Computed values

formula, symmetry, method, result
tetragonal CsNa2Cd2Cl7, #139, r²SCAN+rVV10, NN Cd–Cl separation 2.56 Å; NN Na–Cl separation 2.68 Å; NN Cs–Cl separation 3.70 Å
hexagonal ZrTe2, #186, r²SCAN+rVV10, EFG Vzz (Zr) -4.28 ×10²¹ V/m²; asymmetry parameter of the electric field gradient at Zr 0.00; modulus of the zirconium nuclear quadrupole coupling e²Qq/h 18.2 MHz; highest Zr NQR frequency 5.47 MHz
orthorhombic NbRu6Ga5, #65, r²SCAN, B0 234 GPa
tetragonal Ba2Ag3ZnBi4, #115, r²SCAN+rVV10, NN Ag–Bi separation 2.79 Å; NN Zn–Bi separation 2.89 Å; NN Ba–Bi separation 3.74 Å
orthorhombic Ca3Zn3In8, #71, r²SCAN, ε2^inter(0.5 eV) 79; ε2^inter(0.75 eV) 69; ε2^inter(1 eV) 60; ε2^inter(1.25 eV) 46; ε2^inter(1.5 eV) 34; ε2^inter(2 eV) 28
tetragonal La2Ir3AgSn4, #115, r²SCAN, ρ 10.6 g/cm³
tetragonal Sr2ZnGa, #123, r²SCAN, NN Sr–Ga separation 3.36 Å; NN Sr–Zn separation 3.37 Å
orthorhombic ScZrSe2, #44, r²SCAN, volume 20.4 Å³ per atom
monoclinic C16H14K2N6O5, #5, r²SCAN+rVV10, second-order elastic constant C44 8.8 GPa; second-order elastic constant C55 8.6 GPa; second-order elastic constant C66 2.5 GPa; second-order elastic constant C15 -7.7 GPa; second-order elastic constant C25 0.3 GPa; second-order elastic constant C35 -0.7 GPa
orthorhombic FePd5Ga2, #55, r²SCAN, formation energy from the elements -0.46 eV/atom
MgCuAs2, Fmmm, r²SCAN, formation energy from the elements -0.22 eV/atom
tetragonal CaLaAg4Si4, #123, r²SCAN, unscreened Drude plasma frequency ħω_p 4.30 eV; lowest of the three principal unscreened plasma energies 4.00 eV; position of the lowest plasmon resonance 13.88 eV; fraction of incident sunlight absorbed by an opaque specimen 47 %; daylight transmission at 10 nm thickness 33 %; spectral width of the hyperbolic regime 0.00 eV
ZnMn4S8, F-43m, r²SCAN, B0 64 GPa
BaSrCa2Au4, R-3m, r²SCAN, optical absorption per unit volume of a small spherical particle in water between 400 and 700 nm 36 μm²/μm³; optical absorption per unit volume of a small spherical particle in water between 700 and 1350 nm 6.4 μm²/μm³
monoclinic SnSbP, #8, HSE06, computed band-gap energy (incl. SOC) 0.00 eV
rhombohedral LaZn3, #166, r²SCAN, volume 19.4 Å³ per atom